Computed values

| compound | space group | functional | DD-r²SCANH direct–fundamental gap difference Eg,dir − Eg [eV] |
|---|---|---|---|
| TaNbSe2Cl2 | Pmn21 | DD-r2SCANH with spin-orbit coupling | 0.08 |